DFT results

Calculations on barium titanate (space group P4mm) (tetragonal perovskite structure, in tension along [001], other stresses relaxed) with r2SCAN (remark: in r2SCAN the structure is unstable, or nearly so, even before it's strained) yield an interatomic distance of the most elongated Ba-O neighbor pair at 0% strain in tension of 2.813 Å, an interatomic distance of the most elongated Ba-O neighbor pair at 1% strain in tension of 2.809 Å, an interatomic distance of the most elongated Ba-O neighbor pair at 2.5% strain in tension of 2.803 Å, an interatomic distance of the most elongated Ba-O neighbor pair at 5% strain in tension of 2.796 Å, an interatomic distance of the most elongated Ba-O neighbor pair at 7.5% strain in tension of 2.791 Å and an interatomic distance of the most elongated Ba-O neighbor pair at 8.1% strain in tension of 2.790 Å.